Computed values

crystal & symmetry & system & method & remark & result \\
\hline
RuRhNiAl & F-43m & - & DFT-PBEsol & - & mean Fermi velocity ⟨v_F⟩ 2.178 10⁵ m/s; spin polarization near the Fermi level -1.80 %; Voigt–Reuss–Hill shear modulus 92.18 GPa; Hill-averaged Young's modulus 243.2 GPa; c11 275.9 GPa; c12 198.3 GPa \\
hexagonal CoRu & P63/mmc & - & DFT (r2SCAN) & doubtful & mean Fermi velocity ⟨v_F⟩ 3.336 10⁵ m/s \\
NbN & Fm-3m & - & vdW-DF-C09 & doubtful & mean Fermi velocity ⟨v_F⟩ 8.265 10⁵ m/s \\
hcp Ir & - & +2% biaxial strain in the (0001) plane & DFT-PBEsol & doubtful & mean Fermi velocity ⟨v_F⟩ 4.802 10⁵ m/s; total energy per atom referenced to zero strain 22.77 meV per atom \\
orthorhombic Ag2InSn & Cmmm & +1% biaxial strain in the (010) plane & r2SCAN+rVV10 & - & mean Fermi velocity ⟨v_F⟩ 11.80 10⁵ m/s \\
cubic RhAl & Pm-3m & on the lattice of RhIn & vdW-DF-C09 & doubtful & mean Fermi velocity ⟨v_F⟩ 3.760 10⁵ m/s \\
MgIn3 & P4/mmm & started as P4/mmm & DFT (LDA) & doubtful & mean Fermi velocity ⟨v_F⟩ 9.607 10⁵ m/s \\
CaSn & Cmcm & +2% uniaxial strain along [001], other dimensions held & WC & doubtful & mean Fermi velocity ⟨v_F⟩ 4.145 10⁵ m/s \\
L11 NiCu & R-3m & at 1.5 GPa & DFT-PBE & - & mean Fermi velocity ⟨v_F⟩ 3.442 10⁵ m/s; largest local spin magnetic moment μ_spin 0.163 μB \\
tetragonal CuPt & P4/mmm & - & vdW-DF2 & - & mean Fermi velocity ⟨v_F⟩ 4.265 10⁵ m/s \\
hexagonal TaVC2 & P-6m2 & +1% uniaxial strain along [0001] & MS2 & doubtful & mean Fermi velocity ⟨v_F⟩ 3.485 10⁵ m/s \\
tetragonal Mg2PdZn & P4/mmm & -1% uniaxial strain along [110] & DFT (r2SCAN) & doubtful & mean Fermi velocity ⟨v_F⟩ 9.929 10⁵ m/s \\